DFT results

| formula | symmetry | system | functional | remark | interaction energy of the pair (negative for attraction) [eV] |
|---|---|---|---|---|---|
| Na10Pd5S9O | P1 | far pair | PBEsol | doubtful: the reference from which the result counts may be unsound | -0.095 |
| SnIn6P4As2Sb | C2, no. 5 | two widely spaced dopants | optB86b-vdW | doubtful: it includes the strain energy of another functional's geometry | 0.048 |
| Ru4SeCl9Br2 | P1 | middle pair | HSE06+D3(BJ) | doubtful: it includes the strain energy of another functional's geometry | 0.178 |
| PdFe7B4 | Amm2, no. 38 | two widely spaced dopants | SevenNet-0 (machine-learned potential) | - | -0.289 |